DFT results

Formula  Space group  Theory  E_mix (ref. Ga2AsN and Al2AsN, both P-4m2) [meV per atom]
Al3GaAs2N2  Fmm2  PET-OMat-S (machine-learned potential)  -5.557